Computed values

Within MACE-MPA-0 (machine-learned potential), intermetallic WNi2Au (P4/mmm, no. 123) is found to have a VRH shear modulus G of 65.58 GPa, a VRH Young's modulus of 177.2 GPa, a C11 of 320.2 GPa, a C12 of 139.4 GPa, a C13 of 156.0 GPa and a C33 of 248.2 GPa.